wurtzite CdS (P63mc), neutral Cd interstitial, 36-atom cell by DFT-HSE06 (remark: doubtful) → total spin magnetic moment of the cell 0.000 μB
trigonal PbSn2SSe2 (P-3m1) by PET-OMat-S (machine-learned potential) → formation energy -0.5 eV per atom
CrSi2 (I4/mmm), (110) surface, 10.8 Å film by DFT-r2SCAN (remark: doubtful) → density of states within about 0.2 eV of the Fermi energy 0.513 states/eV per atom
monoclinic ZrTiSi2 (P21/m), biaxially strained by +1% in the ordered crystal's own (100) plane by DFT-PBE → density of states within about 0.4 eV of the Fermi energy 0.401 states/eV per atom
orthorhombic Ni3Pd (Pmmn) by SevenNet-l3i5 (machine-learned potential) → formation energy 0.0 eV per atom
tetragonal TiTaNbC3 (I4mm) by DFT-PBE → density of states within about 0.4 eV of the Fermi energy 0.332 states/eV per atom
monoclinic LiCuAl10O16 (P2/m) by DFT-PBEsol → a 5.634 Å, b lattice parameter 5.671 Å, c-axis length 7.952 Å
SnSSe, neutral Se-on-Sn antisite in a sheet, under +2.4% of biaxial strain in its plane, 36-atom cell by DFT-HSE06 (remark: doubtful) → CBM depth below vacuum 4.9 eV
tetragonal SmMn2Si2 (I4/mmm) by DFT-r2SCAN → maximum local spin moment 5.376 μB
monoclinic ScNbS4 (P2/m), two-dimensional crystal, 1-layer-thick film by optB88-vdW → workfunction 6.2 eV
(11-20) trigonal Ge3SSeTe surface (P3m1), thickness t = 7.9 Å by DFT-r2SCAN → CBM depth below vacuum 4.0 eV
(010) orthorhombic NaLiO8Cl2 surface (Amm2), thickness t = 6.8 Å by PET-OMat-S (machine-learned potential) → surface energy per unit area 0.1 J m-2